First-principles data

We ran r²SCAN on MgSc5N6 (space group C2/m) and found that its mean Bader charge (Mg) is 1.71 e, its mean Bader charge (Sc) is 1.89 e and its mean Bader charge (N) is -1.86 e.
When CaNi4Ga (space group Cmmm) is calculated with r²SCAN, the mean Bader charge (Ca) is 1.35 e, the mean Bader charge (Ni) is -0.36 e and the mean Bader charge (Ga) is 0.07 e.
When KTlGa2Br8 (space group R-3) is calculated with r2SCAN+rVV10, the mean Bader charge (K) is 0.87 e, the mean Bader charge (Tl) is 0.78 e, the mean Bader charge (Ga) is 1.40 e and the mean Bader charge (Br) is -0.56 e.
When LiTlTc2O8 (space group C2/m) is calculated with r²SCAN, the mean Bader charge (Li) is 0.92 e, the mean Bader charge (Tl) is 0.91 e, the mean Bader charge (Tc) is 2.60 e and the mean Bader charge (O) is -0.88 e.
We ran r²SCAN on TiNbCrMn (space group F-43m) and found that its mean Bader charge (Ti) is 1.16 e, its mean Bader charge (Nb) is 0.31 e, its mean Bader charge (Cr) is -0.46 e and its mean Bader charge (Mn) is -1.01 e.
When V6PdGe (space group Pm-3) is calculated with r²SCAN, the mean Bader charge (V) is 0.54 e, the mean Bader charge (Pd) is -1.82 e and the mean Bader charge (Ge) is -1.43 e.
When CoAlSi (space group P21/m) is calculated with r²SCAN, the mean Bader charge (Co) is -1.79 e, the mean Bader charge (Al) is 1.88 e and the mean Bader charge (Si) is -0.10 e.
We ran r2SCAN+rVV10 on NaBaSeF (space group P4/nmm) and found that its mean Bader charge (Na) is 0.80 e, its mean Bader charge (Ba) is 1.60 e, its mean Bader charge (Se) is -1.54 e and its mean Bader charge (F) is -0.86 e.
We ran r2SCAN+rVV10 on Pu2H2IBr3 (space group P3m1) and found that its mean Bader charge (Pu) is 1.80 e, its mean Bader charge (H) is -0.57 e, its mean Bader charge (I) is -0.54 e and its mean Bader charge (Br) is -0.64 e.
When BaPt2CuZn4 (space group R-3m) is calculated with r²SCAN, the mean Bader charge (Ba) is 1.18 e, the mean Bader charge (Pt) is -1.19 e, the mean Bader charge (Cu) is 0.10 e and the mean Bader charge (Zn) is 0.27 e.
We ran r2SCAN+rVV10 on Cs2Y2NpSe6 (space group C2/m) and found that its mean Bader charge (Cs) is 0.80 e, its mean Bader charge (Y) is 1.97 e, its mean Bader charge (Np) is 1.92 e and its mean Bader charge (Se) is -1.24 e.
We ran r²SCAN on Berthollet's salt (space group Pnma) and found that its mean Bader charge (K) is 0.90 e, its mean Bader charge (Cl) is 2.17 e and its mean Bader charge (O) is -1.02 e.
When BaSrSn2Bi (space group Imm2) is calculated with r2SCAN+rVV10, the mean Bader charge (Ba) is 1.26 e, the mean Bader charge (Sr) is 1.36 e, the mean Bader charge (Sn) is -0.74 e and the mean Bader charge (Bi) is -1.14 e.
When Ti6RhGa (space group Amm2) is calculated with r²SCAN, the mean Bader charge (Ti) is 0.70 e, the mean Bader charge (Rh) is -2.52 e and the mean Bader charge (Ga) is -1.69 e.
When Ni3Rh7 (space group P-1) is calculated with r²SCAN, the mean Bader charge (Ni) is 0.21 e and the mean Bader charge (Rh) is -0.09 e.
When MnSc3N4 (space group Cmmm) is calculated with r²SCAN, the mean Bader charge (Mn) is 1.50 e, the mean Bader charge (Sc) is 1.88 e and the mean Bader charge (N) is -1.78 e.